SG4 gives the (0001) surface of Ir in R-3m (slab thickness = 13.3 Å) (remark: doubtful: it includes the strain energy of another functional's geometry) a specific surface energy of 2.6 J m-2. DFT-HSE06 predicts that the (100) surface of CuTa2O6 in Imm2 (11.3 Å film) has a specific surface energy of 1.0 J m-2. mBEEF gives the (001) surface of ScHfNi in Pnma (slab thickness = 7.6 Å) (remark: doubtful: it includes the strain energy of another functional's geometry) a specific surface energy of 1.8 J m-2. PET-OMat-S+D3(BJ) (machine-learned potential) predicts that the (100) surface of PtGeS in Pca21 (11.7 Å film) has a specific surface energy of 1.5 J m-2.